crystal; space group; system; method; formation enthalpy [eV]
Sr₆NbO₈; No. 225; neutral O vacancy (VO) (5-fold site), 30-atom supercell, elemental reference states; MACE-MPA-0 (machine-learned potential); 6.70